With HSE, we obtain for a pair made of a Sc-for-Hf substitution and a Mg-for-Hf substitution in monoclinic hafnium(IV) oxide (remark: shallow levels aren't counted) a q_min (most negative stable charge) of -3 e.

With HSE, we obtain for a pair made of a Si monovacancy and an As-for-Si substitution in 4H-carborundum (remark: As_Si–v_Si can rearrange into a lower defect; shallow levels aren't counted) a q_min (most negative stable charge) of -3 e.